Calculated properties

ScBr$_{3}$(ad) → ScBr$_{2}$(ad) + Br(ad) on Al/Sc-terminated Al$_{3}$Sc(111) precovered with C$_{2}$H$_{5}$ at 5.2 × 10¹⁴ cm⁻², cell cross-section 1.16 nm^2 / rev-vdW-DF2 (remark: the layer rearranges into a higher form than its reference, and a lower one may exist; getting through the layer probably has a higher barrier) / d(Sc–Br) at the transition state for the bond being cleaved 3.91 angstrom / TS imaginary mode frequency with a frozen slab (absolute value) 20 cm-1 / q$_{ads}$(TS), net Bader charge -0.31 e / zero-point energy correction to the forward activation energy -0.01 eV